DFT results

With HSE06, we obtain for oxygen vacancy with incorporated hydrogen near the interface between amorphous HfO2 and the amorphous SiO2 beneath it (within non-crystalline HfO2, 1.2 Å from interface no. 1) (remark: one site in one model; a metastable level; the passivant doesn't stay bonded at the defect; this method missed its lab check) a transition level above valence band of amorphous HfO2 (+2/+1) of 1.59 eV.